Calculated properties

At the MACE-MPA-0 (machine-learned potential) level, copper cadmium zinc oxide (CuCd3Zn4O8) in No. 8 shows a formation enthalpy of -1.25 eV per atom.
According to SevenNet-l3i5 (machine-learned potential), magnesium cadmium zinc oxide (MgCdZnO3) in No. 1 (69% unlike-species pairs, P1 ordering) has a mean atomic volume of 13.8 A^3/atom.
At the rSCAN level, ordered MnGa0.75Al0.25 in No. 47 (remark: doubtful: it includes the strain energy of another functional's geometry) shows a formation enthalpy of -0.24 eV per atom.
As measured, ZrO2 (P21/c) has a formation enthalpy of -258.2 kcal/mol, or -3.732 eV/atom (baddeleyite). At the LDA level, baddeleyite (ZrO2) (remark: doubtful: it includes the strain energy of another functional's geometry) shows a formation enthalpy of -3.81 eV per atom.
At the PBE level, KGeAsCl2 in P-6m2 (at 1.5 GPa) shows a DOS within ~0.2 eV of EF of 1.131 states/eV per atom.
According to PBEsol, a nanosheet of BiSbS3 (+1.6% in-plane biaxial strain) has an average nearest-neighbor distance of 2.737 Å, a distance between the outermost atomic planes of 6.417 Å, a shortest Bi–neighbor distance in the first coordination shell of 2.721 Å and a maximum distance from Bi to its first-shell neighbors of 2.958 Å.
At the r2SCAN level, rutile WO2 in P42/mnm shows a lowest zone-centre optic mode frequency (negative when imaginary) of 130.3 cm^-1.
At the GFN1-xTB (tight binding) level, ordered Sn0.1Si0.4Ge0.5 in No. 119 shows a stiffness matrix element C33 of 105.7 GPa, a stiffness matrix element C44 of 39.16 GPa, a VRH Poisson's ratio of 0.301, a calculated Vickers hardness (empirical relation) of 5.114 GPa, a polycrystalline P-wave velocity of 5.380 km/s and a polycrystalline shear wave velocity of 2.869 km/s.